Calculated properties

r2SCAN meta-GGA predicts that Hf3MnN in Cmcm (remark: metallic, and in good metals electrons carry most of the heat) has a B/G of 1.53, a vl of 4.57 km/s, a transverse elastic wave velocity vt of 2.70 km/s, an average sound velocity of 2.99 km/s, a θ_Debye of 350 K and a minimum phonon thermal conductivity of 0.86 W/mK. r2SCAN meta-GGA predicts that Y4GeS3 in R-3m has an occupied S 3p band centre relative to EF of -5.26 eV. r2SCAN+rVV10 predicts that rhombohedral InGaAsP in R3m has a conduction-band effective mass of 0.08 m_e. r2SCAN meta-GGA predicts that orthorhombic Ca3C3Cl2 in Cmcm has an effective mass of electrons along the crystallographic c axis of 0.45 m_e, an effective mass of electrons along the crystallographic b axis of 0.87 m_e and an electron mass parallel to the a-axis of 1.1 m_e. r2SCAN meta-GGA gives rhombohedral CaZr2Ni9 in R-3m a ρλ along the worst axis of 20.2 ×10⁻¹⁶ Ω m² and a spin polarization P of the electric current of -6 %. r2SCAN+rVV10 shifted to the HSE06 gap gives rhombohedral K4NaI5 in R-3m a direct optical absorption onset E_onset at 1 μm⁻¹ of 4.94 eV, a calculated E_onset − Eg of 0.03 eV, a direct optical absorption onset E_onset at 10 μm⁻¹ of 5.78 eV, a direct contribution to the absorption coefficient at 589 nm of 0.00 per μm and a limiting efficiency of a 0.5-micrometre-thick solar cell based on the direct absorption spectrum of 0.0 %. r2SCAN meta-GGA gives Sc6Rh7Ga16 in Fm-3m a real part of the relative permittivity at 633 nm of 1.6 and an imaginary dielectric function ε2(633 nm) of 18. r2SCAN+rVV10 predicts that PbAc2I2 in R-3m has an effective mass of electrons in the (001) plane of 0.28 m_e and an effective mass of electrons along the crystallographic c axis of 4.0 m_e. r2SCAN shifted to the HSE06 gap gives trigonal EuGaTeO6 in P312 a long-wavelength index of refraction of 1.88, an electronic part of the relative permittivity (εel) of 3.54, a refractive index n (λ = 589 nm) of 1.93, a Δn (long-wavelength limit) of 0.026, an optical anisotropy Δn (589 nm) of 0.041 and a constringence of 18. r2SCAN+rVV10 gives orthorhombic SnTe2 in Pbca a reflectance trough wavelength of 570 nm and a minimum reflectance of the dip of 39 %. r2SCAN meta-GGA predicts that orthorhombic GdNiAl2 in Cmcm has a real part of the relative permittivity at 633 nm of -0.15 and an imaginary dielectric function ε2(633 nm) of 20. HSE06 hybrid DFT gives monoclinic CaW(PO4)2 in C2/m a calculated Eg (direct) of 1.87 eV.